Within DFT (PBEsol), Ta on the Nb site in a sheet of WNbS4 (1-in-6 replacement) is found to have a cell length a of 3.234 Å, a lattice parameter b of 5.616 Å, a vertical distance between the top and bottom atoms of 3.126 Å, a doped-site bond distance d_avg, averaged over the 6 nearest neighbours of 2.441 Å and a relative variation of the area per atom of -0.034 %.
Within PBE+D3(BJ), ReMo3S8 (Pmm2) is found to have a cell length a of 3.134 Å, a lattice parameter b of 12.05 Å and a unit cell dimension c of 5.450 Å.